| crystal | system | theory | remark | vacancy-mediated migration barrier into an adjacent Ir vacancy [eV] |
|---|---|---|---|---|
| substitutional V on the Ir site in amorphous Ir45Ta55 | mean over sites | r²SCAN | not checked against measurements; a learned potential made the glass; some hops end in hardly any well; only 2 sites gave a value; sites were chosen for an easy hop of the host's atom | 0.79 |